[r2SCAN] Pb4SSeTe2 in R-3m (remark: doubtful): hole mass (harmonic mean over directions) = 0.136 m_e
[PBEsol+DMFT] Zr4Mn3Rh in P4/mmm (remark: doubtful: the result may owe much to the strain of another method's geometry): largest lasting moment of a d shell in the paramagnet = 2.063 μB, largest instantaneous moment of a d shell = 2.750 μB